First-principles data

* hydroxylated anatase TiO2(001), with 4.7 terminal OH per nm², after replacing 3.1 OH per nm² by F, 1.28 nm² cell: r²SCAN+rVV10 (remark: a rebuilt layer, which a real surface needn't reach; from a provisional projection) mean ICOHP for F-Ti pairs where the added F binds to 1 Ti -5.98 eV, mean BO(F–Ti) by ICOBI, added F bonded to 1 Ti 0.86